DFT results

## MgZnSe2 (space group Pmn21)
HSEsol results
calculated minimum direct energy gap: 2.758 eV

## YAgSnTe3 (space group P21/m), (100) face, film 8.5 angstroms in thickness
HISS+SOC results
calculated minimum direct energy gap: 1.154 eV

## SrYAuSe3 (space group P21/m), (010) face, film 10.2 angstroms in thickness
optB88-vdW results
calculated minimum direct energy gap: 1.266 eV

## Al5NP3As (space group Imm2), (010) surface, 3.8 Å film
HSE06 results
calculated minimum direct energy gap: 2.233 eV

## TeSe (space group P212121), (100) face, film 9.5 angstroms in thickness
r2SCAN results
calculated minimum direct energy gap: 0.763 eV
measured: bulk Se0.5Te0.5 (alloy, P3121): optical gap 0.75 eV (approximate, nominal composition, optical absorption)

## TlGaO2 (space group Ima2)
HSE06 results
calculated minimum direct energy gap: 3.466 eV

## B4P2AsSb (space group Cm), (010) surface, 6.7 Å film
HSE06 results
calculated minimum direct energy gap: 1.539 eV

## In2Ga3P4As (space group Cm), (010) face, film 6.0 angstroms in thickness
HISS+SOC results
calculated minimum direct energy gap: 1.720 eV

## Ge2Si3 (space group C2/c), (001) surface, 12.4 Å film, hydrogen-capped
HSE06 results
calculated minimum direct energy gap: 2.105 eV

## BeCu2Br4 (space group I-42m), (100) face, film 8.4 angstroms in thickness
sX-LDA results
calculated minimum direct energy gap: 4.400 eV

## KTlAu2Te2 (space group P-3m1), (11-20) face, film 11.6 angstroms in thickness
HSE06 results
calculated minimum direct energy gap: 1.412 eV

## WAlO4 (space group C2/m), (110) face, film 4.8 angstroms in thickness
HSE06 results
calculated minimum direct energy gap: 2.174 eV